DFT-r2SCAN predicts that In at the Σ13 (510)[001] symmetric tilt grain boundary in bcc Mo (one solute atom per 0.76 nm²) (remark: this method missed its lab check) has a segregation energy from a substitutional site in bulk Mo (negative if bound) (most stable site) of -1.31 eV.

DFT-r2SCAN predicts that Pb segregated to the coincidence interface between Mo(001) and TiN(001) (solute coverage 1 atom per 0.79 nm², 8:9 coincidence cell, 45° rotation, TiN strained -0.7% and -0.7%) (remark: not checked against measurements; an idealized interface, with no sites tried inside the TiN) has a segregation energy from a substitutional site in bulk Mo (negative if bound) (most stable site) of -1.87 eV.